{"formula": "1T-HfS₂", "xc": "r2SCAN+D4", "interlayer sliding barrier [meV Å⁻²]": 1.65, "sliding barrier ΔE_slide (larger value if there are two inequivalent gaps) [meV Å⁻²]": 1.65}
{"formula": "CoGaLa₂O₆", "sg": "R3̄, no. 148", "xc": "r2SCAN+U", "D_calc [g/cc]": 7.34, "energy relative to competing phases [meV atom⁻¹]": -3}
{"formula": "Ba₂H₅Na", "sg": "I4mm, no. 107", "xc": "r²SCAN", "atomic volume [Å³/atom]": 17.4}
{"formula": "BaCdGeS₄", "sg": "Ama2, no. 40", "xc": "GGA-PBEsol", "atomic volume [Å³/atom]": 26.0}
{"formula": "ATS-type AlPO4 at 290 K and 8 bar", "xc": "PBE-D3(BJ)", "framework energy above the quartz analogue [kJ/mol per T]": 10.2}
{"formula": "Ag₂BaCl₄", "sg": "I422, no. 97", "xc": "r²SCAN", "D_calc [g/cc]": 4.35, "cohesion energy [eV per atom]": 3.43}
{"formula": "Cu2HgI4", "sg": "P-42m", "case": "(110) surface", "xc": "HSE06, with the vacuum from r2SCAN+rVV10", "E_vac − E_VBM (HSE06) [eV]": 6.03, "hybrid-functional (HSE06) electron affinity at the most stable facet [eV]": 4.45}
{"formula": "Hf4HgC3Bi2", "sg": "P-3m1", "xc": "r2SCAN+rVV10", "theoretical bandgap [eV]": 0.00}
{"formula": "BaI₃Na", "sg": "R3̄, no. 148", "xc": "r2SCAN+rVV10", "atomic volume [Å³/atom]": 45.0}
{"formula": "IrLaP", "sg": "I4₁md, no. 109", "xc": "GGA-PBE", "magnetization M [μB/atom]": 0.00}
{"formula": "NaPd3H2", "sg": "Cmmm", "xc": "r2SCAN+rVV10", "E_f [eV per atom]": -0.19}
{"formula": "P in Si(001) at −3.2% strain under Sb at Δμ = −0.55 eV", "xc": "VASP (PBE)", "surface energy γ [J/m²]": 0.963, "potential at the clearing threshold [eV]": -0.803, "chemical-potential margin to the nearest phase boundary [eV]": 0.25}